Simulation summary

* rhombohedral Cr2SrK2O8(01-15) slab (R-3m), terminated by O over 2 O: r²SCAN change in distance of the outermost O atoms from the slab midplane on relaxation 0.05 Å
* tetragonal SnMnBiO6(100) slab (P42nm), terminated by O over 2 O, BiMnSn, 2 O, O, O and 2 O: r²SCAN change in distance of the outermost O atoms from the slab midplane on relaxation 0.08 Å